We ran r²SCAN on a Zr6N(01-12) slab (P-3m1, No. 164) and found that its surface energy is 1.9 J/m2.